{"formula": "Y₃Mg₇Ru", "sg": "P6₃/mmc", "case": "Sn as a dilute alloying solute", "xc": "DFT-r2SCAN", "remark": "it replaces Mg; with a chemical potential of -0.08 eV for the replaced atom", "heat of solution ΔH_sol from the pure element [eV]": -1.11}
{"formula": "TiSb2", "sg": "I4/mcm", "case": "dilute Si solute", "xc": "DFT-r2SCAN", "remark": "it replaces Sb; with a chemical potential of -0.12 eV for the replaced atom", "heat of solution ΔH_sol from the pure element [eV]": 0.65}